Simulation summary

r²SCAN+rVV10 with HSE06 band edges predicts that gallium selenide (0001) (P-6m2) with a lanthanum oxide (0001) (P-3m1) overlayer has a valence offset (film less substrate) of -1.20 eV and a conduction offset (film less substrate) of 2.29 eV. DFT (r2SCAN) predicts that a W3Mn electrode on amorphous hafnium oxide (remark: a learned potential made the glass) has a work function of the parted electrode of 4.24 eV and a unrelaxed work of separation of 2.98 J/m². r²SCAN+rVV10 predicts that lithium antimonide (110) (Fm-3m)/gallium arsenide (110) (F-43m) has a work of separation of 0.819 J/m², a shortest distance across of 2.57 Å and an interface dipole of -0.680 eV. DFT (r2SCAN) predicts that Ti4N5 (#87) has a shear modulus of 169 GPa and a Young's modulus of 409 GPa. r²SCAN+rVV10 gives molybdenum ditelluride (0001) (P63/mmc)/CuBSe2(101) (I-42d), lattice match 2 a work of separation of 0.394 J/m², a shortest distance across of 2.62 Å and an interface dipole of -0.397 eV. r²SCAN+rVV10 with HSE06 band edges predicts that P2/c MgWO4(010) on Ibam Ba2ZnAs2(010) has a valence offset (film less substrate) of -4.32 eV and a conduction offset (film less substrate) of -0.620 eV. DFT (r2SCAN) predicts that the (103) facet of SrPt2Al2 (#139) has a work function of 3.6 eV. r²SCAN+rVV10 gives Zr5Al3C(10-10) (P63/mcm)/thorium monotelluride (100) (Pm-3m) a work of separation of 2.82 J/m², a shortest distance across of 3.03 Å and a contact potential of 0.619 eV.